Relaxed structures from a DFT study of Si on C's site at the C core of the basal 90° Shockley partial in SiC (P63mc)

They can include metastable forms and reference structures, such as a clean host or a free molecule. Learned potentials proposed many of the starting structures, and made any amorphous part.

The defect in the dipole's cell (C447Si449, charge +1, net moment 1 μB), relaxed in r2SCAN:
896
Lattice="19.5304 -20.1947 -1.4829 17.7455 20.1947 1.5496 0 0 12.3107" pbc="T T T"
C 19.091 -17.971 -0.015
Si 20.882 -17.343 -0.006
C 15.685 -15.427 -0.006
C 20.975 -15.45 0.01
Si 17.457 -14.803 0.003
Si 22.763 -14.817 0.02
C 17.498 -12.91 0.02
C 22.811 -12.915 0.035
Si 15.735 -12.28 0.017
Si 21.037 -12.283 0.03
C 10.43 -10.415 0.023
C 15.739 -10.401 0.029
C 21.052 -10.39 0.042
Si 13.966 -9.786 0.029
Si 19.273 -9.762 0.039
C 8.653 -7.949 0.014
C 13.949 -7.908 0.041
Si 10.428 -7.363 0.04
Si 15.709 -7.274 0.045
C 31.812 -5.319 0.031
Si 6.93 -4.866 0.013
Si 28.182 -4.575 0.036
C 6.991 -2.994 0.005
C 33.732 -2.814 0.004
C 28.172 -2.602 0.002
Si 5.312 -2.254 -0.046
Si 31.963 -2.151 -0.016
C 10.187 -0.582 -0.019
Si 26.382 -12.303 0.052
C 26.398 -10.39 0.055
Si 24.618 -9.742 0.052
C 19.256 -7.867 0.051
C 24.618 -7.828 0.063
C 29.973 -7.826 0.052
Si 21.028 -7.231 0.059
Si 26.401 -7.175 0.065
C 10.429 -5.513 0.06
C 15.667 -5.395 0.059
C 20.978 -5.341 0.075
C 26.387 -5.256 0.078
Si 12.169 -4.847 0.052
Si 17.415 -4.74 0.069
Si 22.747 -4.693 0.086
C 12.146 -2.973 0.067
C 17.315 -2.848 0.085
C 22.634 -2.8 0.114
Si 10.4 -2.43 0.055
Si 15.532 -2.242 0.083
Si 20.811 -2.189 0.102
Si 26.231 -2.075 0.127
C 15.353 -0.351 0.089
C 20.594 -0.306 0.12
Si 13.552 0.264 0.088
Si 18.793 0.319 0.101
Si 24.054 0.37 0.184
C 25.846 -0.22 0.294
C 29.619 -0.196 1.305
C 7.955 -0.399 1.449
Si 31.407 0.385 1.431
Si 18.234 -17.334 1.526
C 18.322 -15.443 1.541
Si 14.829 -14.779 1.535
C 7.791 -5.485 1.545
C 4.414 -2.872 1.492
C 30.998 -2.761 1.536
Si 7.855 -2.314 1.512
Si 2.685 -2.216 1.488
Si 34.661 -2.188 1.539
Si 29.209 -2.051 1.502
C 2.857 -0.316 1.462
C 34.868 -0.294 1.502
Si 4.64 0.308 1.464
Si 36.665 0.332 1.522
C 4.89 2.198 1.484
C 31.582 2.273 1.504
Si 6.711 2.84 1.52
Si 33.353 2.88 1.522
Si 28.165 3.021 1.525
C 6.79 4.722 1.529
C 28.177 4.87 1.541
Si 29.946 5.45 1.541
C 12.204 9.772 1.548
Si 10.429 10.438 1.543
C 15.799 12.305 1.534
C 21.099 12.283 1.545
Si 17.582 12.928 1.535
Si 22.87 12.884 1.548
Si 12.241 12.973 1.53
C 17.641 14.822 1.519
C 22.904 14.762 1.535
Si 14.096 15.482 1.511
Si 19.429 15.45 1.52
C 19.546 17.35 1.496
Si 17.798 17.994 1.49
C 23.639 -15.458 1.562
Si 20.101 -14.81 1.551
C 14.856 -12.896 1.552
C 20.149 -12.913 1.566
C 25.478 -12.925 1.591
Si 13.091 -12.275 1.551
Si 18.38 -12.284 1.562
Si 23.703 -12.282 1.58
C 13.09 -10.409 1.564
C 18.39 -10.397 1.574
C 23.723 -10.382 1.588
Si 11.316 -9.809 1.565
Si 16.616 -9.771 1.572
Si 21.941 -9.751 1.585
Si 27.291 -9.742 1.596
C 11.309 -7.947 1.575
C 16.597 -7.883 1.585
C 21.932 -7.849 1.597
C 27.298 -7.817 1.601
Si 7.776 -7.346 1.55
Si 13.064 -7.307 1.583
Si 18.36 -7.249 1.592
Si 23.71 -7.207 1.604
Si 29.081 -7.17 1.59
C 13.036 -5.432 1.601
C 18.309 -5.362 1.608
C 23.672 -5.31 1.62
C 29.094 -5.237 1.577
Si 9.545 -4.874 1.579
Si 14.783 -4.784 1.603
Si 20.067 -4.717 1.617
Si 30.924 -4.661 1.567
Si 25.451 -4.644 1.626
C 9.558 -2.999 1.598
C 14.709 -2.905 1.619
C 19.953 -2.824 1.638
Si 12.934 -2.331 1.616
Si 18.151 -2.209 1.631
C 12.882 -0.49 1.624
C 17.948 -0.322 1.642
Si 16.141 0.299 1.642
C 10.329 2.032 1.599
C 15.939 2.191 1.616
C 21.254 2.229 1.63
C 26.43 2.391 1.634
Si 12.234 2.674 1.601
Si 17.705 2.833 1.616
Si 22.991 2.878 1.635
C 12.196 4.613 1.579
C 17.613 4.72 1.596
C 22.922 4.762 1.605
Si 8.609 5.301 1.557
Si 13.998 5.3 1.584
Si 19.379 5.363 1.597
Si 24.664 5.433 1.593
C 8.629 7.226 1.55
C 13.978 7.217 1.568
C 19.338 7.256 1.579
C 24.643 7.303 1.577
C 29.954 7.319 1.559
Si 12.198 7.858 1.561
Si 17.556 7.875 1.573
Si 22.869 7.895 1.579
Si 28.18 7.921 1.562
C 17.549 9.767 1.557
C 22.857 9.769 1.567
Si 15.775 10.403 1.55
Si 21.088 10.396 1.56
Si 26.399 10.38 1.569
C 25.359 -2.746 1.663
Si 23.498 -2.156 1.658
C 23.23 -0.279 1.709
Si 9.749 0.181 1.652
Si 21.433 0.338 1.664
Si 26.627 0.546 1.876
Si 28.831 0.549 2.807
C 6.988 -2.968 3.034
Si 5.289 -2.257 3.036
C 5.434 -0.352 3.007
C 32.232 -0.265 2.985
Si 2.022 0.324 3.012
Si 7.199 0.256 2.967
Si 34.027 0.347 3.036
C 2.213 2.215 3.02
C 29.006 2.395 3.043
Si 4.016 2.843 3.031
Si 30.764 2.942 3.05
C 16.888 17.361 3.034
C 19.088 -17.971 3.068
Si 20.879 -17.341 3.079
C 15.685 -15.426 3.071
C 20.972 -15.448 3.091
Si 17.456 -14.802 3.081
Si 22.76 -14.816 3.101
C 17.497 -12.91 3.097
C 22.809 -12.914 3.115
Si 15.735 -12.279 3.094
Si 21.036 -12.282 3.109
Si 26.382 -12.3 3.133
C 10.429 -10.415 3.099
C 15.738 -10.401 3.107
C 21.052 -10.389 3.12
C 26.398 -10.388 3.134
Si 13.966 -9.784 3.106
Si 19.273 -9.762 3.117
Si 24.618 -9.741 3.13
C 8.652 -7.947 3.091
C 13.949 -7.906 3.119
C 19.257 -7.867 3.129
C 24.618 -7.827 3.14
C 29.973 -7.826 3.129
Si 10.422 -7.345 3.104
Si 15.707 -7.271 3.127
Si 21.028 -7.231 3.137
Si 26.402 -7.175 3.143
C 10.41 -5.484 3.116
C 15.662 -5.39 3.145
C 31.812 -5.319 3.109
Si 6.93 -4.843 3.065
Si 12.142 -4.815 3.134
Si 17.409 -4.736 3.149
Si 28.182 -4.575 3.113
C 33.732 -2.814 3.083
C 28.172 -2.602 3.079
Si 31.964 -2.151 3.062
C 7.582 2.139 3.051
C 13.212 2.143 3.147
C 34.198 2.237 3.061
Si 9.469 2.702 3.139
Si 15.005 2.802 3.141
C 9.496 4.628 3.112
C 14.922 4.693 3.126
C 20.277 4.737 3.14
C 25.545 4.834 3.133
C 30.81 4.816 3.076
Si 11.302 5.279 3.113
Si 16.703 5.344 3.128
Si 5.907 5.366 3.067
Si 22.032 5.383 3.139
Si 27.3 5.467 3.09
C 11.303 7.207 3.099
C 16.665 7.244 3.112
C 21.996 7.269 3.12
C 27.295 7.328 3.099
Si 9.526 7.867 3.091
Si 14.878 7.861 3.104
Si 20.219 7.882 3.116
Si 25.52 7.914 3.112
C 9.535 9.788 3.082
C 14.879 9.763 3.089
C 20.207 9.767 3.1
C 25.513 9.776 3.108
Si 13.103 10.412 3.084
Si 18.437 10.401 3.093
Si 23.74 10.389 3.103
C 13.125 12.324 3.071
C 18.456 12.297 3.077
C 23.744 12.266 3.09
Si 14.918 12.941 3.069
Si 20.231 12.916 3.08
C 14.973 14.838 3.054
C 20.283 14.807 3.064
Si 22.06 15.421 3.067
Si 16.773 15.462 3.054
C 20.979 -5.34 3.153
C 26.388 -5.255 3.155
Si 22.747 -4.693 3.164
C 12.08 -2.918 3.154
C 17.299 -2.843 3.166
C 22.634 -2.799 3.192
Si 10.307 -2.373 3.193
Si 15.505 -2.234 3.163
Si 20.811 -2.188 3.18
Si 26.232 -2.075 3.205
C 15.274 -0.347 3.179
C 20.594 -0.305 3.197
Si 13.415 0.263 3.209
Si 18.793 0.32 3.178
C 18.611 2.212 3.157
C 23.87 2.261 3.181
Si 20.363 2.851 3.162
Si 25.571 2.972 3.17
Si 24.056 0.37 3.262
C 25.848 -0.22 3.371
C 9.75 -0.556 3.49
C 8.214 -0.556 4.256
C 29.619 -0.196 4.382
Si 4.653 0.306 4.549
Si 31.406 0.385 4.509
Si 18.23 -17.332 4.605
C 23.641 -15.459 4.641
C 18.32 -15.441 4.619
Si 14.829 -14.778 4.612
Si 20.098 -14.808 4.629
C 14.855 -12.896 4.63
C 20.147 -12.911 4.644
Si 13.09 -12.274 4.628
Si 18.379 -12.283 4.639
C 13.088 -10.407 4.64
Si 11.314 -9.804 4.637
Si 16.616 -9.77 4.65
C 11.305 -7.938 4.642
Si 7.769 -7.346 4.623
C 7.781 -5.485 4.612
Si 30.924 -4.661 4.645
C 4.415 -2.88 4.579
C 30.998 -2.761 4.613
Si 7.866 -2.392 4.559
Si 2.688 -2.216 4.573
Si 34.661 -2.188 4.619
Si 29.209 -2.051 4.58
C 2.863 -0.317 4.558
C 34.867 -0.294 4.585
Si 36.662 0.332 4.61
C 4.89 2.198 4.57
C 31.581 2.273 4.582
Si 6.723 2.808 4.582
Si 33.353 2.88 4.6
Si 28.165 3.021 4.603
C 6.794 4.704 4.605
C 28.177 4.869 4.619
Si 8.609 5.3 4.641
Si 29.946 5.45 4.619
C 8.628 7.226 4.631
C 13.987 7.232 4.646
C 29.953 7.319 4.637
Si 12.2 7.859 4.636
Si 17.556 7.876 4.649
Si 28.179 7.921 4.639
C 12.204 9.773 4.624
C 17.549 9.767 4.633
C 22.857 9.77 4.643
Si 10.429 10.439 4.62
Si 15.774 10.402 4.626
Si 21.089 10.397 4.637
Si 26.4 10.382 4.646
C 15.798 12.305 4.611
C 21.1 12.285 4.621
Si 17.581 12.928 4.613
Si 22.871 12.889 4.625
Si 12.242 12.973 4.607
C 17.639 14.822 4.598
C 22.905 14.768 4.611
Si 19.426 15.449 4.6
Si 14.097 15.482 4.589
C 19.539 17.348 4.583
Si 17.793 17.993 4.574
C 17.974 19.89 4.553
C 25.48 -12.93 4.668
Si 23.704 -12.284 4.658
C 18.39 -10.396 4.652
C 23.724 -10.383 4.666
Si 21.941 -9.751 4.662
Si 27.291 -9.74 4.674
C 16.597 -7.883 4.663
C 21.932 -7.85 4.674
C 27.298 -7.815 4.679
Si 13.06 -7.3 4.654
Si 18.36 -7.247 4.669
Si 23.711 -7.207 4.681
Si 29.081 -7.169 4.667
C 13.025 -5.422 4.669
C 18.309 -5.36 4.685
C 23.673 -5.31 4.698
C 29.094 -5.236 4.655
Si 9.546 -4.906 4.666
Si 14.764 -4.76 4.679
Si 20.067 -4.716 4.694
Si 25.452 -4.644 4.704
C 9.554 -3.07 4.714
C 14.66 -2.865 4.696
C 19.951 -2.823 4.713
C 25.36 -2.745 4.74
Si 12.873 -2.267 4.706
Si 18.147 -2.206 4.704
Si 23.5 -2.156 4.735
C 17.94 -0.32 4.711
Si 16.128 0.304 4.709
Si 21.436 0.339 4.739
C 10.483 2.098 4.691
C 15.936 2.195 4.684
C 21.255 2.23 4.706
C 26.43 2.391 4.712
Si 12.29 2.766 4.683
Si 17.704 2.835 4.687
Si 22.991 2.878 4.712
C 12.227 4.665 4.658
C 17.613 4.723 4.671
C 22.922 4.762 4.682
Si 14.015 5.325 4.661
Si 19.379 5.364 4.673
Si 24.664 5.433 4.67
C 19.338 7.256 4.656
C 24.643 7.303 4.654
Si 22.869 7.896 4.656
C 12.551 -0.386 4.762
C 23.232 -0.278 4.785
Si 10.669 0.205 4.876
Si 26.627 0.546 4.954
Si 7.464 0.222 5.876
Si 28.831 0.549 5.885
C 5.597 -0.353 6.019
C 19.087 -17.969 6.144
C 15.684 -15.426 6.149
Si 6.936 -4.853 6.143
C 7.008 -2.976 6.115
Si 5.324 -2.255 6.099
Si 31.963 -2.151 6.141
C 32.229 -0.265 6.063
Si 2.039 0.325 6.097
Si 34.023 0.348 6.116
C 7.665 2.119 6.087
C 2.217 2.217 6.103
C 34.195 2.238 6.139
C 29.006 2.395 6.121
Si 4.023 2.843 6.106
Si 30.763 2.942 6.127
Si 5.911 5.357 6.138
C 13.125 12.326 6.148
Si 14.918 12.941 6.147
C 14.973 14.838 6.132
C 20.283 14.806 6.143
Si 22.061 15.418 6.147
Si 16.773 15.462 6.134
C 16.887 17.361 6.117
Si 20.878 -17.337 6.153
C 20.971 -15.446 6.167
Si 17.455 -14.801 6.159
Si 22.759 -14.814 6.177
C 17.497 -12.909 6.175
C 22.808 -12.913 6.192
Si 15.734 -12.279 6.172
Si 21.035 -12.281 6.186
Si 26.384 -12.301 6.208
C 10.43 -10.415 6.174
C 15.737 -10.4 6.184
C 21.052 -10.389 6.197
C 26.399 -10.389 6.211
Si 13.965 -9.783 6.181
Si 19.273 -9.761 6.194
Si 24.619 -9.741 6.208
C 8.652 -7.949 6.164
C 13.948 -7.904 6.19
C 19.257 -7.866 6.206
C 24.619 -7.827 6.218
C 29.973 -7.824 6.207
Si 10.426 -7.358 6.183
Si 15.705 -7.266 6.199
Si 21.028 -7.231 6.214
Si 26.402 -7.174 6.221
C 10.419 -5.505 6.199
C 15.658 -5.381 6.213
C 20.979 -5.34 6.23
C 26.388 -5.255 6.233
C 31.812 -5.319 6.187
Si 12.15 -4.824 6.213
Si 17.407 -4.733 6.222
Si 22.748 -4.692 6.241
Si 28.182 -4.575 6.191
C 12.094 -2.935 6.244
C 17.297 -2.84 6.237
C 33.731 -2.814 6.162
C 28.172 -2.602 6.157
Si 15.504 -2.226 6.232
C 15.28 -0.339 6.244
Si 18.796 0.322 6.246
C 13.249 2.168 6.222
C 18.612 2.214 6.23
Si 9.54 2.704 6.203
Si 15.027 2.817 6.22
Si 20.363 2.852 6.238
Si 25.571 2.972 6.248
C 9.52 4.633 6.189
C 14.936 4.707 6.203
C 20.277 4.738 6.216
C 25.545 4.834 6.211
C 30.809 4.816 6.153
Si 11.318 5.3 6.192
Si 16.712 5.352 6.205
Si 22.032 5.383 6.216
Si 27.3 5.467 6.168
C 11.307 7.22 6.178
C 16.67 7.25 6.191
C 21.996 7.269 6.197
C 27.294 7.327 6.176
Si 9.528 7.872 6.168
Si 14.884 7.87 6.182
Si 20.22 7.883 6.192
Si 25.52 7.914 6.189
C 9.536 9.791 6.16
C 14.881 9.769 6.167
C 20.207 9.768 6.177
C 25.512 9.776 6.184
Si 13.104 10.414 6.161
Si 18.437 10.401 6.17
Si 23.739 10.388 6.18
C 18.456 12.297 6.154
C 23.741 12.264 6.167
Si 20.231 12.916 6.157
C 22.635 -2.799 6.268
Si 10.329 -2.405 6.277
Si 20.812 -2.188 6.254
Si 26.232 -2.075 6.282
C 20.596 -0.304 6.269
Si 13.456 0.275 6.26
Si 24.056 0.371 6.339
C 23.869 2.261 6.258
C 25.848 -0.22 6.449
C 9.897 -0.565 6.571
C 8.33 -0.549 7.295
C 29.617 -0.196 7.46
Si 7.906 -2.393 7.631
Si 2.71 -2.215 7.647
C 2.938 -0.316 7.623
Si 4.769 0.303 7.583
Si 31.404 0.385 7.587
C 4.93 2.192 7.634
Si 6.761 2.797 7.621
C 17.984 19.89 7.639
Si 18.23 -17.331 7.681
C 23.645 -15.461 7.71
C 18.32 -15.44 7.697
Si 14.829 -14.779 7.69
Si 20.099 -14.807 7.706
C 14.856 -12.897 7.707
C 20.147 -12.911 7.721
C 25.481 -12.932 7.739
Si 13.091 -12.276 7.705
Si 18.379 -12.283 7.717
Si 23.705 -12.284 7.733
C 13.091 -10.41 7.717
C 18.39 -10.396 7.729
C 23.724 -10.383 7.743
Si 11.317 -9.813 7.714
Si 16.616 -9.77 7.726
Si 21.942 -9.751 7.74
C 11.31 -7.953 7.718
C 16.596 -7.881 7.737
Si 7.772 -7.355 7.7
Si 13.064 -7.309 7.73
Si 18.36 -7.247 7.745
Si 29.081 -7.169 7.745
C 7.789 -5.497 7.688
C 13.037 -5.435 7.743
C 29.094 -5.236 7.733
Si 9.555 -4.927 7.743
Si 30.924 -4.661 7.723
C 4.442 -2.869 7.653
C 30.997 -2.761 7.691
Si 34.66 -2.187 7.697
Si 29.208 -2.051 7.658
C 34.865 -0.293 7.662
Si 36.661 0.334 7.685
C 31.58 2.273 7.66
Si 33.351 2.881 7.678
Si 28.165 3.021 7.681
C 6.812 4.694 7.671
C 12.242 4.678 7.736
C 17.619 4.726 7.749
C 28.177 4.869 7.696
Si 8.624 5.301 7.712
Si 14.027 5.336 7.738
Si 24.664 5.433 7.748
Si 29.946 5.45 7.696
C 8.632 7.227 7.707
C 13.993 7.24 7.724
C 19.34 7.258 7.734
C 24.643 7.303 7.732
C 29.953 7.319 7.714
Si 12.205 7.867 7.715
Si 17.56 7.879 7.727
Si 22.869 7.895 7.733
Si 28.18 7.921 7.715
C 12.206 9.778 7.702
C 17.55 9.77 7.712
C 22.857 9.769 7.721
Si 10.43 10.442 7.697
Si 15.775 10.405 7.704
Si 21.088 10.396 7.715
Si 26.399 10.38 7.721
C 15.798 12.307 7.689
C 21.1 12.284 7.699
Si 17.582 12.928 7.691
Si 22.872 12.886 7.703
Si 12.242 12.973 7.685
C 17.641 14.822 7.677
C 22.909 14.766 7.69
Si 19.429 15.449 7.679
Si 14.096 15.482 7.668
C 19.545 17.348 7.666
Si 17.798 17.993 7.656
Si 27.291 -9.74 7.751
C 21.932 -7.85 7.752
C 27.298 -7.815 7.756
Si 23.711 -7.207 7.759
C 18.309 -5.36 7.758
C 23.673 -5.31 7.775
Si 14.772 -4.764 7.754
Si 20.068 -4.717 7.77
Si 25.452 -4.644 7.782
C 9.575 -3.09 7.793
C 14.684 -2.87 7.771
C 19.955 -2.824 7.788
C 25.36 -2.745 7.817
Si 12.908 -2.273 7.779
Si 18.153 -2.206 7.775
Si 23.499 -2.156 7.812
C 12.655 -0.381 7.821
C 17.957 -0.32 7.779
Si 16.157 0.306 7.767
Si 21.434 0.339 7.815
C 10.531 2.094 7.768
C 15.951 2.2 7.761
C 21.253 2.23 7.783
C 26.429 2.391 7.789
Si 12.327 2.781 7.758
Si 17.713 2.838 7.765
Si 22.99 2.878 7.79
C 22.922 4.763 7.759
Si 19.383 5.366 7.751
C 23.231 -0.278 7.862
Si 10.82 0.201 7.942
Si 26.626 0.546 8.032
Si 7.532 0.302 8.879
Si 28.83 0.549 8.963
C 5.689 -0.355 9.121
C 32.229 -0.264 9.141
C 19.091 -17.97 9.217
Si 20.883 -17.34 9.224
C 15.684 -15.426 9.227
C 20.974 -15.448 9.242
Si 17.456 -14.802 9.237
Si 15.735 -12.28 9.249
C 8.652 -7.952 9.245
Si 6.945 -4.868 9.215
C 7.032 -2.982 9.185
C 33.73 -2.814 9.239
C 28.171 -2.602 9.235
Si 5.352 -2.257 9.181
Si 31.962 -2.151 9.218
Si 2.054 0.326 9.151
Si 34.022 0.348 9.192
C 7.702 2.147 9.166
C 2.225 2.218 9.167
C 34.195 2.238 9.216
C 29.005 2.395 9.199
Si 4.033 2.84 9.168
Si 30.763 2.943 9.205
C 30.809 4.816 9.231
Si 5.915 5.354 9.205
Si 27.3 5.467 9.245
Si 9.53 7.875 9.245
C 9.537 9.793 9.237
C 14.882 9.771 9.246
Si 13.105 10.416 9.24
Si 18.437 10.402 9.249
C 13.126 12.326 9.227
C 18.457 12.298 9.233
C 23.742 12.261 9.245
Si 14.918 12.941 9.226
Si 20.234 12.917 9.235
C 14.973 14.838 9.21
C 20.29 14.808 9.221
Si 22.071 15.422 9.222
Si 16.773 15.462 9.211
C 16.887 17.36 9.194
Si 22.763 -14.817 9.25
C 17.497 -12.91 9.253
C 22.81 -12.915 9.267
Si 21.036 -12.283 9.263
Si 26.383 -12.301 9.283
C 10.431 -10.415 9.253
C 15.738 -10.402 9.261
C 21.052 -10.39 9.275
C 26.398 -10.389 9.287
Si 13.966 -9.787 9.259
Si 19.273 -9.762 9.271
Si 24.618 -9.741 9.285
C 13.95 -7.909 9.268
C 19.257 -7.866 9.283
C 24.618 -7.827 9.296
C 29.973 -7.825 9.285
Si 10.432 -7.376 9.257
Si 15.707 -7.27 9.277
Si 21.028 -7.231 9.292
Si 26.401 -7.174 9.298
C 10.435 -5.533 9.266
C 15.665 -5.387 9.289
C 20.979 -5.341 9.307
C 26.387 -5.255 9.311
C 31.812 -5.319 9.265
Si 12.167 -4.843 9.287
Si 17.413 -4.737 9.299
Si 22.747 -4.693 9.318
Si 28.182 -4.575 9.269
C 12.136 -2.961 9.312
C 17.313 -2.844 9.313
C 22.635 -2.8 9.345
Si 10.38 -2.437 9.335
Si 15.53 -2.231 9.306
Si 20.812 -2.189 9.331
C 15.345 -0.341 9.306
C 20.597 -0.305 9.348
Si 13.558 0.281 9.308
Si 18.799 0.321 9.324
C 13.271 2.172 9.301
C 18.612 2.213 9.311
C 23.868 2.261 9.336
Si 9.586 2.718 9.272
Si 15.043 2.824 9.299
Si 20.363 2.852 9.317
Si 25.57 2.972 9.325
C 9.533 4.64 9.261
C 14.943 4.713 9.282
C 20.277 4.738 9.296
C 25.545 4.834 9.288
Si 11.327 5.309 9.268
Si 16.717 5.355 9.284
Si 22.032 5.383 9.294
C 11.31 7.226 9.255
C 16.673 7.252 9.268
C 21.996 7.269 9.275
C 27.295 7.328 9.254
Si 14.887 7.874 9.261
Si 20.22 7.883 9.271
Si 25.52 7.913 9.267
C 20.207 9.768 9.256
C 25.512 9.775 9.262
Si 23.739 10.386 9.258
Si 26.231 -2.075 9.36
Si 24.054 0.37 9.417
C 10.167 -0.556 9.524
C 25.846 -0.22 9.527
C 29.617 -0.196 10.538
C 4.44 -2.866 10.721
Si 2.706 -2.213 10.714
Si 29.208 -2.051 10.735
C 2.915 -0.315 10.675
C 34.869 -0.293 10.734
Si 4.73 0.309 10.655
Si 31.404 0.385 10.665
C 4.919 2.196 10.699
C 31.58 2.273 10.737
Si 6.742 2.81 10.709
C 6.806 4.702 10.738
Si 14.096 15.482 10.745
C 19.55 17.349 10.734
Si 17.802 17.994 10.726
C 17.994 19.891 10.7
Si 18.233 -17.333 10.757
C 23.645 -15.462 10.787
C 18.322 -15.442 10.774
Si 14.829 -14.779 10.768
Si 20.101 -14.81 10.783
C 14.856 -12.897 10.785
C 20.149 -12.912 10.799
C 25.481 -12.931 10.816
Si 13.091 -12.275 10.784
Si 18.38 -12.284 10.795
Si 23.705 -12.285 10.81
C 13.09 -10.409 10.796
C 18.39 -10.397 10.807
C 23.724 -10.384 10.82
Si 11.316 -9.811 10.796
Si 16.616 -9.772 10.803
Si 21.941 -9.752 10.817
Si 27.291 -9.742 10.829
C 11.308 -7.948 10.806
C 16.597 -7.884 10.815
C 21.932 -7.85 10.829
C 27.297 -7.817 10.834
Si 7.769 -7.355 10.782
Si 13.066 -7.314 10.81
Si 18.361 -7.249 10.823
Si 23.71 -7.207 10.836
Si 29.081 -7.17 10.823
C 7.787 -5.492 10.777
C 13.044 -5.444 10.823
C 18.311 -5.362 10.838
C 29.094 -5.236 10.81
Si 9.578 -4.97 10.812
Si 14.783 -4.774 10.832
Si 20.069 -4.718 10.848
Si 30.924 -4.661 10.8
C 9.622 -3.161 10.842
C 14.712 -2.883 10.847
C 30.997 -2.761 10.769
Si 7.896 -2.561 10.774
Si 12.948 -2.295 10.847
Si 34.661 -2.187 10.771
Si 36.666 0.334 10.753
C 10.551 2.105 10.841
C 15.947 2.195 10.847
Si 12.338 2.8 10.835
Si 17.711 2.836 10.848
Si 33.352 2.881 10.756
Si 28.164 3.021 10.759
C 12.247 4.687 10.813
C 17.616 4.724 10.829
C 22.922 4.762 10.838
C 28.177 4.869 10.774
Si 8.618 5.307 10.781
Si 14.03 5.338 10.816
Si 19.382 5.365 10.831
Si 24.664 5.433 10.826
Si 29.946 5.45 10.774
C 8.631 7.23 10.781
C 13.994 7.24 10.801
C 19.339 7.257 10.813
C 24.643 7.303 10.81
C 29.954 7.319 10.792
Si 12.204 7.865 10.795
Si 17.558 7.878 10.807
Si 22.869 7.895 10.812
Si 28.18 7.92 10.794
C 12.205 9.776 10.781
C 17.55 9.769 10.791
C 22.857 9.768 10.799
Si 10.43 10.441 10.776
Si 15.775 10.404 10.785
Si 21.089 10.396 10.793
Si 26.399 10.378 10.801
C 15.799 12.306 10.768
C 21.101 12.285 10.777
Si 17.583 12.929 10.769
Si 22.873 12.885 10.781
Si 12.242 12.973 10.763
C 17.643 14.822 10.753
C 22.914 14.767 10.767
Si 19.432 15.45 10.754
C 23.672 -5.31 10.853
Si 25.451 -4.644 10.86
C 19.958 -2.825 10.867
C 25.359 -2.746 10.896
Si 18.158 -2.209 10.857
Si 23.498 -2.156 10.891
Si 8.78 -0.515 10.878
C 12.811 -0.396 10.851
C 17.965 -0.323 10.864
C 23.229 -0.279 10.942
Si 11.08 0.236 10.934
Si 16.169 0.303 10.852
Si 21.432 0.338 10.896
C 21.253 2.229 10.863
C 26.429 2.391 10.867
Si 22.99 2.878 10.868
Si 26.626 0.546 11.11
Si 28.83 0.549 12.041
C 5.495 -0.341 12.212
C 32.231 -0.265 12.217
Si 2.041 0.324 12.223
C 2.222 2.215 12.243
Si 4.027 2.839 12.248
Si 34.026 0.348 12.267
Si 7.216 0.393 12.311
C 7.598 2.218 12.281
C 34.197 2.238 12.293
C 29.006 2.395 12.277
Si 9.506 2.722 12.334
Si 30.763 2.943 12.283
C 9.508 4.64 12.327
C 30.809 4.816 12.309
Si 11.31 5.291 12.346
Si 5.913 5.356 12.285
Si 27.3 5.467 12.323
C 11.306 7.214 12.334
C 16.668 7.246 12.347
C 27.295 7.328 12.332
Si 9.527 7.87 12.323
Si 14.881 7.865 12.342
Si 20.22 7.882 12.349
Si 25.52 7.913 12.346
C 9.536 9.79 12.315
C 14.88 9.766 12.326
C 20.207 9.767 12.334
C 25.512 9.775 12.341
Si 13.104 10.413 12.319
Si 18.438 10.401 12.327
Si 23.739 10.385 12.336
C 13.126 12.325 12.305
C 18.458 12.298 12.311
C 23.741 12.26 12.324
Si 14.918 12.941 12.303
Si 20.234 12.917 12.313
C 14.974 14.838 12.287
C 20.29 14.809 12.297
Si 22.071 15.421 12.299
Si 16.774 15.462 12.287
C 16.888 17.361 12.267
C 13.241 2.144 12.386
C 18.611 2.211 12.392
C 23.869 2.261 12.414
Si 15.024 2.81 12.386
Si 20.362 2.851 12.397
Si 25.571 2.972 12.403
C 14.931 4.699 12.361
C 20.277 4.737 12.374
C 25.545 4.834 12.366
Si 16.709 5.348 12.365
Si 22.032 5.382 12.373
C 21.996 7.269 12.354
C 17.986 19.89 13.773
